Calculated properties

Cr2ScKO8 (No. 147) by r²SCAN → net moment 0.00 μB per atom